Calculated properties

compound  space group  case  method  remark  result
TiSn₃Se₈  P2/m  -  DFT-LDA  -  DOS near EF (about ±0.4 eV) 0.324 states/eV per atom
MgMn2Au2Sn  Imm2  -  DFT (PBEsol)  not the ground state  DOS near EF (about ±0.4 eV) 0.723 states/eV per atom; spin polarisation in the vicinity of the Fermi level -39.00 %; maximum phonon frequency at Γ (simulation cell) 283.9 cm-1; largest local magnetic moment (spin contribution) 3.649 μ_B
D019 Ni₃Sn  -  -  HSE06 hybrid DFT  -  DOS near EF (about ±0.4 eV) 0.383 states/eV per atom
CdPbSe₂  P4/mmm  -  r2SCAN meta-GGA  -  DOS near EF (about ±0.4 eV) 0.145 states/eV per atom; maximum phonon frequency at Γ (simulation cell) 119.4 cm-1; energy relative to the composition-weighted average of PbSe and CdSe in their Fm-3m forms 63.39 meV atom⁻¹
Zr₆Cr₃Ir₂Pd  Cmmm  -  DFT (PBEsol)  -  DOS near EF (about ±0.4 eV) 0.808 states/eV per atom; spin polarisation in the vicinity of the Fermi level -30.27 %; Voigt–Reuss–Hill shear modulus 62.62 GPa; Young's modulus (Voigt–Reuss–Hill average) 167.0 GPa; largest local magnetic moment (spin contribution) 0.991 μ_B; isotropic Poisson ratio (VRH) 0.334
BaSr₂LaO₄  Cm  -  HSE06 hybrid DFT  -  DOS near EF (about ±0.4 eV) 0.192 states/eV per atom; maximum phonon frequency at Γ (simulation cell) 369.8 cm-1; energy relative to the composition-weighted average of Ba₃LaO₄ and Sr₃LaO₄ in their C2/m forms 0.857 meV atom⁻¹
MgTi₂O₄ spinel  Fd-3m  [001] axis strained uniaxially by +2%  r2SCAN+rVV10  -  DOS near EF (about ±0.4 eV) 0.593 states/eV per atom
BaCuAg  Amm2  -  DFT (PBEsol)  -  DOS near EF (about ±0.4 eV) 0.446 states/eV per atom; maximum phonon frequency at Γ (simulation cell) 155.8 cm-1; energy relative to the composition-weighted average of BaAg₂ and BaCu₂ in their P6/mmm forms 15.07 meV atom⁻¹